DFT results

Task: estimate the DFT-r2SCAN result for MnFe2B4 (Immm).
Answer: crystal density 6.28 g/cm3, E<sub>hull</sub> (compound itself excluded from the hull) 31 meV atom⁻¹, cohesive energy 5.61 eV per atom and DOS at the Fermi level 0.26 per eV per atom